Calculated properties

We ran r2SCAN on ordered Sc0.5In0.25Al0.25N (No. 12) and found that its volume is 11.0 Å^3/atom.

We ran SevenNet-0+D3(BJ) (machine-learned potential) on CaC4S4 (No. 141) and found that its volume is 21.9 Å^3/atom.